First-principles data

* amorphous SiO2 with 4.1 OH per nm², MoCl5 adsorbed on a full inhibitor layer of pivalic acid (bound by tBuCOOH + OH* → C5H9O2* + H2O; 2.8 per nm²), less one molecule per cell,, 1.45 nm² cell: transition-state theory on rev-vdW-DF2//r²SCAN+rVV10 (remark: not checked against measurements; one patch of a glass that a learned potential made; the slab has a lower form; with estimated vibrations) molecular desorption activation energy from the local Arrhenius slope at 400 °C 0.86 eV, log10[k_des,mol (s⁻¹)] at 250 °C 9.2, log10[k_des,mol (s⁻¹)] at 400 °C 11.1, log10[k_des,mol (s⁻¹)] at 550 °C 12.2
* one O2 molecule on free-standing pristine graphene: r²SCAN+rVV10 (remark: r2SCAN+rVV10 missed its lab check on the few such cases measured; bonds of the sheet break open; one such state, which may not be the lowest) energy relative to the free gas (dissociated and chemisorbed) 0.49 eV
* *COOH → *CO₂ + *H on theta-CuAl₂(001) (Al-terminated): harmonic transition-state theory on optB88-vdW//rev-vdW-DF2 (remark: the same calculation in rev-vdW-DF2 missed its lab check on barriers) log10(kf/s⁻¹) at 200 °C 5.7, log10(kf/s⁻¹) at 300 °C 7.0, log10(kf/s⁻¹) at 400 °C 7.8, log10(k_rev/s⁻¹) at 300 °C, per site at unit coverages -1.0
* Hf₀.₅Zr₀.₅O₂ (polar orthorhombic Pca2₁) doped with Gd on 6.25% of the cation sublattice and charge-balanced by vacancies on 1.56% of O sites, (111) film, in-plane biaxial strain 0%, a single quasi-random Hf₁₅Zr₁₅Gd₂O₆₃ configuration: LDA (remark: not checked against measurements) lattice parameter a 5.207 Å, unit-cell parameter b 5.018 Å, lattice constant c 5.052 Å
* gas-phase dissociative electron attachment e⁻ + MoCp(NH2) → Mo(NH2) + Cp⁻: ωB97M-V//ωB97X-D3(BJ) (remark: not checked against measurements; a structure keeps a stray imaginary mode) Eth (thermochemical, 0 K) 2.08 eV
* amorphous In-Zn oxide (In:Zn = 1:2), Zn atom (bonded to 4 O; 3.48 Å from the defect) at an O vacancy holding one H (charge +1; as H on metal; the missing O was bonded to 2 In and 2 Zn; nearest metals Zn at 1.9 Å, In at 2.1 Å, In at 2.3 Å, Zn at 2.9 Å and Zn at 3.5 Å): HSE06 on r²SCAN geometries (remark: such values missed their lab check; a learned potential made the glass) C_Q(⁶⁷Zn) -12.2 MHz
* monoclinic zirconium dioxide [P2₁/c, monoclinic], interstitial O, charge +1, spin 1/2, about C1 symmetry, nucleus: Zr with 8 O at 2.07 to 2.59 Å, 2.59 Å from the atom with the most spin: r²SCAN on HSE06 geometries (remark: this charge is never the stable one; the isotropic part is numerically unsure by about 3 MHz; the isotropic part lacks core polarization; in a test radical the isotropic part was over 25% off the all-electron value) isotropic hyperfine parameter a for zirconium-91 2.78 MHz
* formation of OsH(O)₃(OH) from OsO₄ and H₂ via gas-phase addition: ωB97M-V//ωB97X-D3(BJ) κ_Eck at 100 °C for the highest-lying TS 410, κ_Eck at 200 °C for the highest-lying TS 12, κ_Eck at 300 °C for the highest-lying TS 4.2, κ_Eck at 400 °C for the highest-lying TS 2.6
* interface between Si₂N₂O and Si(001), Si dangling bond (backed by three Si, a centre of the Pb family) near the interface, 0.8 Å into the Si from interface 1, total charge 0, reaction: Si• + H2 → Si-H + H: LC-ωPBE (remark: one path at one site in one model; the released atom ends up bonded, not free; an end point may not be fully relaxed; the same calculation in HSE06 missed its lab check) ETS − EIS 0.87 eV
* unsupported 6-cation-layer (101) slab cleaved from ferroelectric o-HfO₂ (Pca21), polar axis [001], no adsorbates: r²SCAN+rVV10 (remark: this method missed its lab check; it may have no barrier to the lower form; only metastable) cation layer 1–2 spacing change vs. bulk (layer 1 at the positive polar face) -0.3 %, cation layer 2–3 spacing change vs. bulk (layer 1 at the positive polar face) -3.9 %, cation layer 3–4 spacing change vs. bulk (layer 1 at the positive polar face) -3.5 %, cation layer 4–5 spacing change vs. bulk (layer 1 at the positive polar face) 8.9 %, cation layer 5–6 spacing change vs. bulk (layer 1 at the positive polar face) -12.1 %
* β-gallium(III) oxide [C2/m, monoclinic], substitutional Cu impurity at the Ga site, Ga site with O coordination number 6 and average bond distance 2.00 Å, supercell moment 2 μB for charge 0, 1 μB for charge -1: DD-r²SCAN configuration coordinate displacement ΔQ for the 0/-1 transition 1.81 amu^½ Å, max. atomic displacement, 0/-1 0.17 Å
* nickel monoaluminide [Pm3̄m, cubic], Zr substituting for Ni at the (110) antiphase boundary, R = 1/2[11̄1], after in-plane sliding away from the ideal structure: PBEsol on r²SCAN geometries (remark: not checked against measurements) E_seg at the site nearest the fault plane, negative for binding -0.803 eV
* scission of surface-bound SiF₂N(CH₃)₂ into surface-bound N(CH₃)₂ and SiF₂ on the Co/Si termination of CoSi(100): harmonic transition-state theory on r²SCAN+rVV10//rev-vdW-DF2 (remark: the same calculation in rev-vdW-DF2 missed its lab check on barriers; the slab's lower magnetic state isn't used) log10(kf/s⁻¹) at 200 °C 3.5, log10(kf/s⁻¹) at 300 °C 5.3, log10(kf/s⁻¹) at 400 °C 6.5, log10(k_rev/s⁻¹) at 300 °C, per site at unit coverages 10.3
* beta-silicon nitride [P6₃/m, hexagonal], substitutional P impurity at the Si site complexed with a substitutional C impurity at the N site, charge -1, spin 1/2, on the N site with 3 Si at a mean 1.74 Å, about Cs symmetry, nucleus: Si with 4 N at 1.68 to 1.74 Å, 3.0 Å from the atom with the most spin, mean of 2 alike: DD-PBE0 on HSE06 geometries (remark: this charge is never the stable one) Voronoi spin population of the atom 0.044 electrons
* bare Cu(111) slab, reaction HfCp(NMe2)3 → Hf(C5H5)(NMe2)2* + NMe2* (HfCp(NMe2)3 = (cyclopentadienyl)tris(dimethylamido)hafnium) at a full inhibitor layer of pivalic acid (bound by tBuCOOH → C5H9O2* + ½ H2; 3.4 per nm²), in-plane cell area 1.48 nm²: optB88-vdW//r²SCAN+rVV10 (remark: not checked against measurements; a structure isn't fully relaxed; from a constrained structure, not a true saddle; the inhibitors move aside, over an unknown barrier) apparent activation energy relative to the separated reactants 2.85 eV, Ea from the adsorbed state 3.69 eV, increase in TS energy caused by the inhibitor, relative to the uninhibited surface, each at its best site 3.25 eV
* wurtzite AlN [P63mc], Se on N's site, charge +1: r2SCAN (remark: such values missed their lab check) initial-state N 1s core-level shift (CLS) in binding energy vs. pristine bulk, mean over 3 atoms 3.1 Å from the defect centre 0.38 eV, mean N 1s BE shift vs. defect-free bulk in the initial-state approximation (6 atoms 3.2 Å from the defect centre, lower-valued of 2 groups at this distance) 0.50 eV, initial-state N 1s core-level binding energy shift relative to the pristine crystal, averaged over 2 atoms at 3.2 Å from the defect center (higher value of 2 inequivalent site types at that distance) 0.56 eV, defect-induced change in the 1s binding energy of one nitrogen atom 4.8 Å from the center of the defect (initial-state model, relative to the perfect crystal) 0.83 eV
* tungsten disilicide [I4/mmm, tetragonal], slip on (011) with slip vector [100], glide-plane interlayer distance 0.96 Å, compressed 3% perpendicular to the slip plane, enthalpy at that constant normal stress: r2SCAN (remark: not checked against measurements) γ_usf with in-plane atomic positions held fixed and relaxation along the plane normal 2660 mJ/m², normalized displacement at the GSFE curve maximum, with atoms relaxed only normal to the fault plane 0.5, ideal shear strength (atoms relaxed only normal to the slip plane) 27.55 GPa
* 3C-silicon carbide [F4̄3m, cubic], substitutional B impurity at the C site, 3C polytype, charge 0, spin 1/2, about C1 symmetry, nucleus: C with 4 Si at 1.88 to 1.91 Å, 3.04 Å from the atom with the most spin: HSE06 smallest-magnitude principal value of the ¹³C hyperfine tensor 5.39 MHz, ¹³C hyperfine tensor eigenvalue with the second-largest absolute value 5.55 MHz, principal ¹³C hyperfine coupling constant of largest magnitude 23.1 MHz, core-polarization correction to the ¹³C Fermi-contact hyperfine coupling -6.46 MHz
* cobalt disilicide [Fm3̄m, cubic], 1/2[11̄0](111) slip, glide-plane interlayer distance 1.54 Å, compressed 3% perpendicular to the slip plane, enthalpy at that constant normal stress: r2SCAN (remark: not checked against measurements) γ_usf, relaxed parallel as well as perpendicular to the slip plane 1422 mJ/m², fractional slip displacement at the energy maximum, with lateral as well as normal relaxation 0.5
* a vacancy of Se in free-standing monolayer GaSe: rev-vdW-DF2 (remark: such values missed their lab check) (+2/+1) CTL above the VBM -0.42 eV, (+2/+1) CTL below the CBM 2.28 eV, ε(+2/+1) vs. vacuum -6.43 eV, (+1/0) CTL above the VBM 0.00 eV, (+1/0) CTL below the CBM 1.87 eV, ε(+1/0) vs. vacuum -6.02 eV
* NH₃-mediated water attack that cleaves the Si–C bond of Si(OH)₃-CH₃ (a molecular model of a low-κ organosilicate) in aqueous solution, associative pathway, 3 additional explicit waters, etchant concentration 1 mol/L: ωB97M-V/C-PCM//B3LYP-D4 (remark: this method missed its lab check; the change with temperature is unreliable) log10 of the per-bond transition state theory rate in s⁻¹ at 80 °C in 1 M etchant -12.5
* reaction 1/2 [RuF5]2(g) + 5/4 SiH4(g) → Ru(s) + 5/4 SiF4(g) + 5/2 H2(g): rev-vdW-DF2 (remark: this method missed its lab check, putting depositions too far uphill) electronic energy change of the reaction, ΔE -9.91 eV, reaction free energy ΔG(T = 200 °C, pi = 1 bar for each gas) -11.03 eV, reaction free energy ΔG(T = 300 °C, pi = 1 bar for each gas) -11.25 eV, reaction free energy ΔG(T = 400 °C, pi = 1 bar for each gas) -11.46 eV
* conversion of adsorbed CCH₂CH₂CH(O)CHC and adsorbed oxygen into adsorbed CCHCH₂CH(O)CHC and adsorbed OH on W(110): optB88-vdW//rev-vdW-DF2 (remark: the same calculation in rev-vdW-DF2 missed its lab check) Ea relative to separately adsorbed reactants 1.52 eV
* CH₂C(C)O* dissociation to CHC(C)O* + H* at the (211) surface of rhodium: r²SCAN+rVV10//rev-vdW-DF2 (remark: the same calculation in rev-vdW-DF2 missed its lab check; the slab's lower magnetic state isn't used) activation energy from the adsorbed reactant 0.82 eV